Computed values

Nb<sub>5</sub>Te<sub>4</sub> in I4/m by LDA -> DOS near E<sub>F</sub> (about ±0.2 eV) 0.584 states/eV per atom
double perovskite Ba<sub>2</sub>NiMoO<sub>6</sub> in Fm-3m by PBEsol+U -> theoretical max. energy gap near E<sub>F</sub> 2.101 eV, theoretical HOMO-LUMO energy gap ΔE<sub>HL</sub> 2.101 eV
diamond cubic Si in Fd-3m by HSE06 -> theoretical electronic band gap 1.17 eV [experiment: band gap = 1.1 eV (crystalline)]
sulvanite-type copper tantalum selenide in P-43m, neutral missing Cu atom (V<sub>Cu</sub>), vs. pure elements, 32 atoms/cell by TPSS (remark: doubtful: it includes the strain energy of another functional's geometry) -> formation energy E<sub>f</sub> 0.86 eV
Sb<sub>4</sub>SSe<sub>3</sub>Te<sub>2</sub> in P1, neutral S on the Se site (S<sub>Se</sub>) (site 1 of 3), cell size N<sub>atoms</sub> = 30 by optB88-vdW -> theoretical max. energy gap near E<sub>F</sub> 0.396 eV, theoretical HOMO-LUMO energy gap ΔE<sub>HL</sub> 0.396 eV
theta-aluminum(III) oxide, (100) surface, film 5.8 angstroms in thickness by rigid-ion Morse (force field) -> specific surface energy 1.70 J/m2 [experiment: Al2O3 (phase not stated): mean surface energy = 0.9 J/m²]
GeSi7 in P3m1, neutral Si vacancy (site 3 of 7), 32-atom cell, Si-rich by PBEsol -> formation energy E<sub>f</sub> 2.53 eV
PdNiGe<sub>2</sub> in Pmc2<sub>1</sub>, (010) surface, film 6.0 angstroms in thickness by r2SCAN -> work function Φ 4.18 eV
LiAlO2 in P41212, (001) surface, 9.4 Å film by PBE (remark: doubtful: it includes the strain energy of another functional's geometry) -> specific surface energy 1.65 J/m2
platinum digermanide in Pnnm by PBE -> formation enthalpy -0.34 eV atom⁻¹
sodium nitrite in Imm2, (010) surface, film 13.6 angstroms in thickness by PET-MAD-S 1.6 (machine-learned potential) -> specific surface energy 0.42 J/m2
BiSbTe<sub>3</sub> in P2<sub>1</sub>/m, free-standing 2D crystal, 1 ML by LDA -> theoretical electronic band gap 0.79 eV
cesium cadmium tribromide in P6<sub>3</sub>/mmc, Cd-site Sb (Sb<sub>Cd</sub>), substituted fraction x = 1/6 by r2SCAN -> M<sub>tot</sub> per cell 0.997 μ_B, largest on-site spin moment 0.365 μ_B
ordered W<sub>0.5</sub>Mo<sub>0.5</sub> in Cmmm, (010) surface, film 6.8 angstroms in thickness by PBE -> work function Φ 4.73 eV
In4AlP5 in I-4, (100) surface, 18.5 Å film by HSE06@PBE -> IP 4.74 eV
MoSeTe in Pm by PET-OMAD-S+D3(BJ) (machine-learned potential) -> average volume per atom 21.0 Å³/atom